First-principles data

La6Pd13Zn4 [Im-3m], r²SCAN geometry by PBEsol + Boltzmann transport with a constant mean free path (remark: not checked against measurements) => [ρ(B) − ρ(0)]/ρ(0) (orbital, B ⊥ J, mean of three axes, Bλ = 100 T nm) 2.1 %, [ρ(B) − ρ(0)]/ρ(0) (orbital, B ⊥ J, mean of three axes, Bλ = 1000 T nm) 53 %, longitudinal orbital MR ratio [ρ(B) − ρ(0)]/ρ(0) at Bℓ = 100 T nm, three-axis mean 2.3 %, longitudinal orbital MR ratio [ρ(B) − ρ(0)]/ρ(0) at Bℓ = 1000 T nm, three-axis mean 39 %